Calculated properties

r2SCAN gives Ni diffusion along the Σ5 (210)[001] symmetric tilt grain boundary in fcc Cu (remark: this method missed its lab check) an activation energy for diffusion along [12̄0] (including any defect formation energy) of 0.98 eV.
RPBE gives Nb on Ni's site in Ni in Fm-3m (remark: this method missed its lab check) a relaxation volume of 6.3 Å^3, a strain derivative of the formation energy under tensile biaxial strain in the (111) plane of -101 meV/% and a dE_f/dε (uniaxial stress ∥ [100], tensile ε > 0) of -20 meV/%.
r²SCAN+rVV10 predicts that the reaction AsH3(g) → AsH2* + H* (dissociative adsorption) at neighbouring atoms of two dimers in one row (bare Si and bare Si) on clean Si(001)-2×1 (2.36 nm² cell) (remark: a state with two lone dangling bonds may have a lower, spin-polarized form) has an As–Si distance for the bond formed in the reaction, in the product of 2.38 Å and a H–Si distance for the bond formed in the reaction, in the product of 1.49 Å.
rev-vdW-DF2 gives the reaction Ru(CH3C(O)CC(CH3)O)(acac)2* → Ru(acac)2* + CH3C(O)CC(CH3)O* on Al-terminated RuAl(100) (acac: acetylacetonate) a Ru-O bond length in the transition state (breaking bond) of 2.37 Å, an abs(ν_imag) at the TS, rigid slab of 120 cm-1, a Bader charge on the adsorbate in the transition state (net) of -3.88 e and a change in forward activation energy on including zero-point energy of -0.03 eV.
HSE06 on r²SCAN geometries gives an H atom (neighbours Zn at 1.81 Å (which has 4 O), Zn at 1.88 Å (4 O); nearest O at 2.45 and 2.47 Å) with the most spin in its sphere at interstitial H (charge 0; as H on metal; nearest metals Zn at 1.8 Å, Zn at 1.9 Å, In at 2.5 Å, Ga at 2.8 Å and Zn at 3.4 Å) in non-crystalline InGaZnO₄ formed by cooling at 3 kelvin per picosecond (remark: a learned potential made the glass; the structure isn't a minimum in HSE06; this form is never the stable one in HSE06) a s contribution to the local spin moment in the PAW sphere of 0.246 electrons.
LDA gives Y:ZrO₂ in the antipolar Pbca phase, 6.25 cation% Y, with compensating V_O on 1.56% of O sites (Zr₃₀Y₂O₆₃ SQS supercell, one configuration, matched to the polar phase's (001) plane at +1% biaxial strain, own lowest-energy orientation) (remark: not checked against measurements) a relative energy with respect to the ferroelectric Pca2_1 film of -12.7 meV per formula unit.
PBEsol ΔSCF on r²SCAN geometries gives the N(O)-V(O) complex in rutile GeO₂ in P4₂/mnm (charge -1, atom: N with 3 Ge at 1.80 to 1.85 Å, part of the defect) (remark: such values missed their lab check) a ΔE_B(N 1s) relative to N_O (q = -1) of 0.36 eV.
ωB97M-V/SMD//B3LYP-D4 with no outer waters gives aqueous [Ti(H2O)7]⁴⁺ (capped trigonal prismatic, singlet) a smallest Wiberg bond order among the Ti–OH2 bonds of 0.46 and a Ti–H₂O Wiberg bond order (highest value) of 0.56.